Computed values

Task: estimate the DFT-PBEsol result for PtPd3O2Cl4 (C2/m).
Answer: electron effective mass 1.22 m₀

Task: estimate the DFT-HSE06 result for Zn3Cd2MgO6 (P31m).
Answer: electron effective mass 0.25 m₀

Q: What does mBEEF give for PbZr2SrBa2O9 (P-3m1)?
A: The electron effective mass is 0.61 m₀.

Q: What does DFT-PBEsol give for SrRbSb (P4/nmm)?
A: The electron effective mass is 0.21 m₀.